DFT results

formula; case; functional; remark; result
interstitial O near the interface of SiO2 on Si0.5Ge0.5(001) strained to Si; 2.4 Å into the amorphous SiO2 from interface 1, bonded to 2 Si at charge 0, bonded to 2 Si at charge -2; HSE06; "one site in one model; one charge is only metastable; includes a wider rearrangement of the stack; the defect moves or rebonds away from this site; not converged with the cell's size; its depth differs with its charge; this method missed its lab check"; "0/-2 CTL relative to the Si0.5Ge0.5 VBM -0.73 eV; E_C − E_t (0/-2, Si0.5Ge0.5) 1.47 eV; ε(0/-2) − E_VBM, a-SiO2 3.62 eV; CTL (0/-2) depth below the a-SiO2 CBM 3.85 eV; -1/-2 CTL relative to the Si0.5Ge0.5 VBM -1.37 eV; E_C − E_t (-1/-2, Si0.5Ge0.5) 2.11 eV"
a Si vacancy near the interface of pseudomorphic Si0.5Ge0.5 on Si(001); 3.4 Å into the Si from interface 1; r²SCAN; "one site in one model; one charge is only metastable; the same calculation in HSE06 missed its lab check"; "+2/+1 CTL relative to the Si0.5Ge0.5 VBM -0.45 eV; +1/0 CTL relative to the Si0.5Ge0.5 VBM -0.33 eV"